Computed values

Nd3UO6Cl3 [P6_3/m, no. 176], (11-20) surface, Cl-terminated, with Cl, half a layer of Nd, 2 O and Nd beneath by DFT-r2SCAN => surface formation energy 0.55 J/m²
BaGdCo2O5 [P4/mmm, no. 123] by DFT-r2SCAN => closest Co–O contact distance 1.89 angstrom, closest Gd–O contact distance 2.42 angstrom, closest Ba–O contact distance 2.76 angstrom